crystal	system	method	remark	result
non-crystalline InGaZnO4	Ga atom (neighbours O at 1.83, 1.84 and 1.86 Å; H at 1.60 Å; nearest metal Zn at 2.87 Å; 1.6 Å from the defect) at an O vacancy holding one H (charge +1; as H on metal; the missing O was bonded to 1 In, 1 Ga and 1 Zn; nearest metals Ga at 1.7 Å, Zn at 2.1 Å, In at 2.3 Å, Zn at 2.8 Å and Zn at 3.0 Å)	r²SCAN ΔSCF	not checked against measurements; a learned potential made the glass; without the cell's charged background, about 0.2 eV higher per unit of positive charge	core-level Ga 2p binding-energy shift (relative to its element's mean in the defect-free film) 0.08 eV
amorphous In-Ga-Zn oxide (In:Ga:Zn = 2:3:1)	random atom, defect-free	LAK ΔSCF on r²SCAN geometries	not checked against measurements; a learned potential made the glass	core-level Ga 2p binding-energy shift (relative to its element's mean in the defect-free film, mean over 4 sites) 0.21 eV; core-level Ga 2p binding-energy shift (relative to its element's mean in the defect-free film, lowest of 4 sites) -0.17 eV; core-level Ga 2p binding-energy shift (relative to its element's mean in the defect-free film, highest of 4 sites) 0.48 eV; scatter (1σ) of the core-level Ga 2p binding-energy shift (over 4 sites) 0.27 eV; core-level In 3d binding-energy shift (relative to its element's mean in the defect-free film, mean over 4 sites) -0.27 eV; core-level In 3d binding-energy shift (relative to its element's mean in the defect-free film, lowest of 4 sites) -0.65 eV